First-principles data

crystal & space group & system & functional & remark & result \\
\hline
MoO2Cl2 (molybdenum dioxydichloride) & Pmc21 & 2D form, 2-layer stack & HISS+SOC & - & ionisation energy 9.57 eV \\
PtSn2V2Se10 & Cm & 2D form, layer number N = 1 & rVV10 & not the ground state; doubtful & magnetization M 0.04 Bohr magnetons per atom \\
Ti2Pt2S3Se5 & Pm & Va_Pt^{×} (site 2 of 2), 24-atom simulation cell & rVV10 & - & density of states N(E) averaged over approximately EF ± 0.4 eV 0.420 states/eV per atom \\
Ga7P3As4 & Imm2 & Va_As^{×} (site 4 of 4), relative to the pure elements, supercell of 28 atoms & r²SCAN+SOC & doubtful: it includes the strain energy of another functional's geometry & formation energy 3.45 eV \\
MoVS3Se & P1 & Ta substituting for Mo (next to 4 S and 2 Se), 1 in 4 & r²SCAN+D3(BJ) & - & density of states N(E) averaged over approximately EF ± 0.4 eV 0.392 states/eV per atom; electron spin polarization in an energy window around EF -25.76 %; net μ_spin per cell 3.696 Bohr magnetons; maximum site-projected spin moment 0.967 Bohr magnetons \\
Sc4Ru7Ge6 & Im-3m & - & hybrid DFT (HSE06) & - & density of states N(E) averaged over approximately EF ± 0.4 eV 0.532 states/eV per atom \\
LaNi6Si4 & P-6m2 & Bi_Si (9-fold site), 1 in every 12 substituted & optB88-vdW & doubtful: it includes the strain energy of another functional's geometry & substitution energy E_sub 2.74 eV \\
YSi3 & I4/mmm & - & v2-sregTM & - & density of states N(E) averaged over approximately EF ± 0.4 eV 0.356 states/eV per atom \\
AuCu2SiS4 & I-42m & Va_Si^{×}, relative to the pure elements, supercell of 32 atoms & hybrid DFT (HSE06) & doubtful: it includes the strain energy of another functional's geometry & formation energy 5.39 eV \\
W2IrRh & I4/mmm & (100) surface, thickness t = 7.7 Å & hybrid DFT (HSE06) & - & work function 4.77 eV \\
Mg2PtPd3 & Cmmm & (100) surface, thickness t = 8.0 Å & hybrid DFT (HSE06) & doubtful: it includes the strain energy of another functional's geometry & surface energy γ 1.48 J m⁻² \\
HfZr2PtTe8 & P3m1 & - & vdW-DF-C09 & - & density of states N(E) averaged over approximately EF ± 0.4 eV 0.280 states/eV per atom \\